{"compound": "gaseous Fe(C17H29)(C7H19Si2) (C17H29 has SMILES CC(C)(C)c1cc(C(C)(C)C)[c-](C(C)(C)C)c1, C7H19Si2 has SMILES C[Si](C)(C)[CH-][Si](C)(C)C)", "system": "from the crystal with space group P21/c, 4 formula units per primitive cell", "method": "r2SCAN on an unrelaxed geometry taken from a crystal", "energy of the S = 1 state relative to the S = 2 state [kJ/mol]": 92, "energy of the S = 0 state relative to the S = 2 state [kJ/mol]": 196}